[HSE06] Li3YSc2S3Te3 (P31m): calculated band gap = 2.0 eV
[HSE03+SOC] strontium pyrotantalate (C2/m, No. 12): calculated band gap = 5.9 eV; vs measured: Sr2Ta2O7 (Cmcm): band gap 4.5 eV
[HSE06] SrBi2ZrO6 (R3, No. 146), 4 GPa: calculated band gap = 4.2 eV
[HSE06] Ga5AlP4As2 (P3m1, No. 156): calculated band gap = 1.1 eV
[HISS] CrRh2 (C2/m, No. 12): calculated band gap = 0.0 eV
[DD-RSH-CAM] LaAlF6 (Fm-3m): calculated band gap = 14.1 eV
[HSE06] CaCdZn2S4 (Amm2, No. 38): calculated band gap = 2.8 eV
[r2SCAN+SOC] SrPd2SiAs (I4mm, No. 107): calculated band gap = 0.0 eV